Calculated properties

ZrCuGe (I4/mmm); PBEsol; density of states within about 0.2 eV of the Fermi energy: 0.310 states/eV per atom
PtCu3Al6 (P3m1); r2SCAN; density of states within about 0.2 eV of the Fermi energy: 0.259 states/eV per atom
MgGeAs2 (P-4m2); PBEsol+D3; density of states within about 0.2 eV of the Fermi energy: 0.153 states/eV per atom; Fermi-surface average of v_F: 2.866 10⁵ m/s
Sc4GeSe3 (Cmmm); MVS; density of states within about 0.2 eV of the Fermi energy: 0.421 states/eV per atom
Ti4WCu3 (P4/mmm), biaxially strained by -4.5% in the (100) plane; PBEsol+SOC; density of states within about 0.2 eV of the Fermi energy: 1.223 states/eV per atom; highest spin moment of any atom: 0.493 μB; largest absolute orbital contribution to an atom's magnetic moment: 0.004 μB
NbZn2Al (P4/mmm); optB88-vdW; density of states within about 0.2 eV of the Fermi energy: 0.236 states/eV per atom; Fermi-surface average of v_F: 6.519 10⁵ m/s
HfTiZr4Si4 (P4/m); r2SCAN+SOC; density of states within about 0.2 eV of the Fermi energy: 0.820 states/eV per atom
PtNi2 (P-3m1), keeping the CoNi2 lattice; PBEsol; density of states within about 0.2 eV of the Fermi energy: 1.374 states/eV per atom; Fermi-surface average of v_F: 3.258 10⁵ m/s; spin polarization ratio near the Fermi energy: -67.91 %; highest spin moment of any atom: 0.641 μB; magnetocrystalline anisotropy per atom (positive favours an easy axis over an easy plane): 0.173 meV per atom; uniaxial magnetocrystalline anisotropy constant K_u (positive for easy axis): 2.671 MJ/m³
YCrFeCoC (Pmmm), -4.5% biaxial strain in the (001) plane; optPBE-vdW; density of states within about 0.2 eV of the Fermi energy: 0.793 states/eV per atom; spin polarization ratio near the Fermi energy: -23.17 %; highest spin moment of any atom: 1.139 μB
ordered InP0.5Sb0.5 (P-4m2), at a pressure of 4.5 GPa; r2SCAN+SOC; density of states within about 0.2 eV of the Fermi energy: 0.351 states/eV per atom; Fermi-surface average of v_F: 10.57 10⁵ m/s
LaN2 (Fm-3m); r2SCAN-L; density of states within about 0.2 eV of the Fermi energy: 1.484 states/eV per atom; Fermi-surface average of v_F: 2.844 10⁵ m/s
TlMnOSe (P4/nmm); PBEsol; density of states within about 0.2 eV of the Fermi energy: 0.488 states/eV per atom; spin polarization ratio near the Fermi energy: 59.23 %; highest spin moment of any atom: 3.579 μB
TiNb2Si2 (P4/mbm), biaxially strained by -0.75% in the (001) plane; PBEsol; density of states within about 0.2 eV of the Fermi energy: 0.280 states/eV per atom; strain-induced change in total energy: 2.043 meV per atom; ⟨σ_∥⟩ (tension positive): -2.938 GPa
TiAgZn6 (P4/mmm); HSE06; density of states within about 0.2 eV of the Fermi energy: 0.264 states/eV per atom
1T-NbS2 (P-3m1), +2% uniaxial strain along [11-20]; TPSS; density of states within about 0.2 eV of the Fermi energy: 0.625 states/eV per atom; Fermi-surface average of v_F: 4.369 10⁵ m/s
Y2TaMoCSi2 (Cm); LDA; density of states within about 0.2 eV of the Fermi energy: 0.422 states/eV per atom
La2Ni4AlSi3 (P-4m2); vdW-DF-cx; density of states within about 0.2 eV of the Fermi energy: 0.719 states/eV per atom
cubic perovskite BaNbO3, biaxially strained by -2% in the (110) plane; LDA; density of states within about 0.2 eV of the Fermi energy: 0.239 states/eV per atom
VNi2Te6 (C2/m), at a pressure of 6 GPa; r2SCAN+D3(BJ); density of states within about 0.2 eV of the Fermi energy: 0.439 states/eV per atom; spin polarization ratio near the Fermi energy: 23.63 %; highest spin moment of any atom: 1.894 μB
Hf4WIn3 (P4/mmm); PBEsol; density of states within about 0.2 eV of the Fermi energy: 0.701 states/eV per atom
Co3Al3Si (R-3m); HSE06; density of states within about 0.2 eV of the Fermi energy: 0.240 states/eV per atom; spin polarization ratio near the Fermi energy: 20.50 %; Voigt–Reuss–Hill shear modulus: 98.59 GPa; Hill-averaged Young's modulus: 248.1 GPa; elastic constant C11: 319.9 GPa; elastic constant C12: 114.8 GPa
Ni5In3 (Cmmm), biaxially strained by -1.6% in the (010) plane; HSE06 (remark: doubtful: the k-mesh, or the interpolation on it, may be too coarse); density of states within about 0.2 eV of the Fermi energy: 0.409 states/eV per atom
fluorite-type MgH2; GAM; density of states within about 0.2 eV of the Fermi energy: 0.057 states/eV per atom; elastic constant C11: 149.1 GPa; elastic constant C12: 8.97 GPa; elastic constant C44: -0.23 GPa
NbRu5Al4 (P4/mmm), at 5 GPa; r2SCAN; density of states within about 0.2 eV of the Fermi energy: 0.572 states/eV per atom
W6S3O (Amm2); mBEEF; density of states within about 0.2 eV of the Fermi energy: 0.717 states/eV per atom
Sc2TeN (P4/mmm); HSE06; density of states within about 0.2 eV of the Fermi energy: 0.253 states/eV per atom; Fermi-surface average of v_F: 8.366 10⁵ m/s
CaCuFeGe2 (I-4m2), biaxially strained by +2.4% in the (001) plane; r2SCAN (remark: not the ground state); density of states within about 0.2 eV of the Fermi energy: 0.416 states/eV per atom; spin polarization ratio near the Fermi energy: -22.48 %; highest spin moment of any atom: 2.750 μB; strain-induced change in total energy: 4.337 meV per atom; ⟨σ_∥⟩ (tension positive): 2.402 GPa
Fe4Pt3Ni (I4/mmm); PBEsol; density of states within about 0.2 eV of the Fermi energy: 0.644 states/eV per atom; spin polarization ratio near the Fermi energy: -42.59 %; highest spin moment of any atom: 2.784 μB
Cr2Fe2PtNi3 (I4mm); r2SCAN (remark: doubtful: it relaxed to a cell whose proportions differ from the given one's by over 8%); density of states within about 0.2 eV of the Fermi energy: 0.805 states/eV per atom; spin polarization ratio near the Fermi energy: -1.77 %; Voigt–Reuss–Hill shear modulus: 88.78 GPa; Hill-averaged Young's modulus: 228.6 GPa; elastic constant C11: 238.7 GPa; elastic constant C12: 124.5 GPa
MnP-type IrSi (Pnma), under uniaxial strain of +4.5% in the [010] direction; HSE06; density of states within about 0.2 eV of the Fermi energy: 0.383 states/eV per atom
SrRu2Ga2 (I4/mmm); MS2; density of states within about 0.2 eV of the Fermi energy: 0.997 states/eV per atom
WMn2AlB4 (Pmmm); HISS; density of states within about 0.2 eV of the Fermi energy: 0.269 states/eV per atom; spin polarization ratio near the Fermi energy: -37.10 %; highest spin moment of any atom: 2.879 μB